Formula  Symmetry  Functional  Shear modulus [GPa]  Modulus of elasticity [GPa]
GdNiAs  P63/mmc  r²SCAN  54.6  141